Crystal  Space group  Method  Result
rubidium lithium platinum chloride (RbLiPtCl6)  P312  r2SCAN + SOC  valence-band spin splitting Δv 150 meV; CB spin splitting 19 meV
SrSiF  R-3m  r2SCAN + SOC  valence-band spin splitting Δv 0.00 meV; valence-band spin-splitting coefficient α 0.00 eV Å; CB spin splitting 0.00 meV; spin-splitting parameter α of the conduction band 0.00 eV Å
strontium zinc uranium oxide (SrZnUO5)  C2/c  r2SCAN + SOC  valence-band spin splitting Δv 0.00 meV; valence-band spin-splitting coefficient α 0.00 eV Å; CB spin splitting 0.00 meV; spin-splitting parameter α of the conduction band 0.00 eV Å
C14H12CdN4O5S2  C2/c  r2SCAN + SOC  valence-band spin splitting Δv 0.00 meV; valence-band spin-splitting coefficient α 0.00 eV Å; CB spin splitting 0.00 meV; spin-splitting parameter α of the conduction band 0.00 eV Å
LiAcOBr2  P4/nmm  r2SCAN + SOC  valence-band spin splitting Δv 0.00 meV; valence-band spin-splitting coefficient α 0.00 eV Å; CB spin splitting 0.00 meV; spin-splitting parameter α of the conduction band 0.00 eV Å
CsRb(N3)2  I422  r2SCAN + SOC  valence-band spin splitting Δv 0.00 meV; CB spin splitting 0.00 meV
Tl3ScF6  Fm-3m  r2SCAN + SOC  valence-band spin splitting Δv 0.00 meV; valence-band spin-splitting coefficient α 0.00 eV Å; CB spin splitting 0.00 meV; spin-splitting parameter α of the conduction band 0.00 eV Å
Bi2ScO4Cl  P4/mmm  r2SCAN + SOC  valence-band spin splitting Δv 0.00 meV; valence-band spin-splitting coefficient α 0.00 eV Å; CB spin splitting 0.00 meV; spin-splitting parameter α of the conduction band 0.00 eV Å
ZnB2S4O16  P21/c  r2SCAN + SOC  valence-band spin splitting Δv 0.00 meV; valence-band spin-splitting coefficient α 0.00 eV Å; CB spin splitting 0.00 meV; spin-splitting parameter α of the conduction band 0.00 eV Å
potassium rhenium oxide (K2ReO3)  P63/mcm  r2SCAN + SOC  valence-band spin splitting Δv 0.00 meV; valence-band spin-splitting coefficient α 0.00 eV Å; CB spin splitting 0.00 meV; spin-splitting parameter α of the conduction band 0.00 eV Å
Sn3GeSe4  Pmn21  r2SCAN + SOC  valence-band spin splitting Δv 35 meV; CB spin splitting 160 meV
Fr2PbO3  Cmcm  r2SCAN + SOC  valence-band spin splitting Δv 0.00 meV; valence-band spin-splitting coefficient α 0.00 eV Å; CB spin splitting 0.00 meV; spin-splitting parameter α of the conduction band 0.00 eV Å
RbCuCdSe2  Cmme  r2SCAN + SOC  valence-band spin splitting Δv 0.00 meV; valence-band spin-splitting coefficient α 0.00 eV Å; CB spin splitting 0.00 meV; spin-splitting parameter α of the conduction band 0.00 eV Å
Ti3O3N2  Cmcm  r2SCAN + SOC  valence-band spin splitting Δv 0.00 meV; valence-band spin-splitting coefficient α 0.00 eV Å; CB spin splitting 0.00 meV; spin-splitting parameter α of the conduction band 0.00 eV Å
CaP4O11  Cmce  r2SCAN + SOC  valence-band spin splitting Δv 0.00 meV; valence-band spin-splitting coefficient α 0.00 eV Å; CB spin splitting 0.00 meV; spin-splitting parameter α of the conduction band 0.00 eV Å
Sr2PbZrO6  P21/c  r2SCAN + SOC  valence-band spin splitting Δv 0.00 meV; valence-band spin-splitting coefficient α 0.00 eV Å; CB spin splitting 0.00 meV; spin-splitting parameter α of the conduction band 0.00 eV Å
indium tin bromide (In2SnBr6)  R3  r2SCAN + SOC  valence-band spin splitting Δv 21 meV; CB spin splitting 0.00 meV
C9H9NO4  P-1  r2SCAN + SOC  valence-band spin splitting Δv 0.00 meV; valence-band spin-splitting coefficient α 0.00 eV Å; CB spin splitting 0.00 meV; spin-splitting parameter α of the conduction band 0.00 eV Å
rubidium potassium indium bromide (RbKIn2Br4)  P2/m  r2SCAN + SOC  valence-band spin splitting Δv 0.00 meV; valence-band spin-splitting coefficient α 0.00 eV Å; CB spin splitting 0.00 meV; spin-splitting parameter α of the conduction band 0.00 eV Å
thallium fluoride (Tl2F3)  C2/m  r2SCAN + SOC  valence-band spin splitting Δv 0.00 meV; valence-band spin-splitting coefficient α 0.00 eV Å; CB spin splitting 0.00 meV; spin-splitting parameter α of the conduction band 0.00 eV Å
sodium scandium indium fluoride (NaScIn2F6)  R3m  r2SCAN + SOC  valence-band spin splitting Δv 0.00 meV; CB spin splitting 0.00 meV
cesium cadmium chloride (Cs4CdCl6)  R-3c  r2SCAN + SOC  valence-band spin splitting Δv 0.00 meV; valence-band spin-splitting coefficient α 0.00 eV Å; CB spin splitting 0.00 meV; spin-splitting parameter α of the conduction band 0.00 eV Å
cesium potassium magnesium bromide (Cs2KMg2Br7)  I4/mmm  r2SCAN + SOC  valence-band spin splitting Δv 0.00 meV; valence-band spin-splitting coefficient α 0.00 eV Å; CB spin splitting 0.00 meV; spin-splitting parameter α of the conduction band 0.00 eV Å
AcCO  C2/m  r2SCAN + SOC  valence-band spin splitting Δv 0.00 meV; valence-band spin-splitting coefficient α 0.00 eV Å; CB spin splitting 0.00 meV; spin-splitting parameter α of the conduction band 0.00 eV Å
PbC4O4 (lead(II) squarate)  I41/amd  r2SCAN + SOC  valence-band spin splitting Δv 0.00 meV; valence-band spin-splitting coefficient α 0.00 eV Å; CB spin splitting 0.00 meV; spin-splitting parameter α of the conduction band 0.00 eV Å
Cs3Ag2I2Br3  I4/mmm  r2SCAN + SOC  valence-band spin splitting Δv 0.00 meV; valence-band spin-splitting coefficient α 0.00 eV Å; CB spin splitting 0.00 meV; spin-splitting parameter α of the conduction band 0.00 eV Å
C6H4N6  P21/c  r2SCAN + SOC  valence-band spin splitting Δv 0.00 meV; valence-band spin-splitting coefficient α 0.00 eV Å; CB spin splitting 0.00 meV; spin-splitting parameter α of the conduction band 0.00 eV Å
Ag2S (disilver sulfide)  P4/nmm  r2SCAN + SOC  valence-band spin splitting Δv 0.00 meV; valence-band spin-splitting coefficient α 0.00 eV Å; CB spin splitting 0.00 meV; spin-splitting parameter α of the conduction band 0.00 eV Å
Sc(SO4)(OH)  C2/c  r2SCAN + SOC  valence-band spin splitting Δv 0.00 meV; valence-band spin-splitting coefficient α 0.00 eV Å; CB spin splitting 0.00 meV; spin-splitting parameter α of the conduction band 0.00 eV Å
thallium aluminum sulfide (TlAlS2)  C2/c  r2SCAN + SOC  valence-band spin splitting Δv 0.00 meV; valence-band spin-splitting coefficient α 0.00 eV Å; CB spin splitting 0.00 meV; spin-splitting parameter α of the conduction band 0.00 eV Å
potassium lithium thorium selenide (KLi3Th2Se6)  C2/m  r2SCAN + SOC  valence-band spin splitting Δv 0.00 meV; valence-band spin-splitting coefficient α 0.00 eV Å; CB spin splitting 0.00 meV; spin-splitting parameter α of the conduction band 0.00 eV Å
sodium bromide (NaBr7)  P-1  r2SCAN + SOC  valence-band spin splitting Δv 0.00 meV; valence-band spin-splitting coefficient α 0.00 eV Å; CB spin splitting 0.00 meV; spin-splitting parameter α of the conduction band 0.00 eV Å